HSE06 on r2SCAN geometries run on a-InGaZnO (In:Ga:Zn = 2:3:1), H atom (of a hydroxyl; nearest O at 0.989 and 1.70 Å; its O has Ga at 1.96 Å (which has 5 O), Ga at 2.09 Å (5 O), In at 2.19 Å (6 O)) at interstitial H (charge +1; as a hydroxyl; nearest metals Ga at 2.6 Å, Ga at 2.6 Å, In at 2.7 Å, Zn at 2.8 Å and Ga at 2.8 Å) (remark: such values missed their lab check, which had only other elements; a learned potential made the glass; includes a lasting rearrangement of the glass) finished: ²H quadrupole coupling constant C_Q = 0.217 MHz, asymmetry ηQ of the quadrupole coupling tensor = 0.03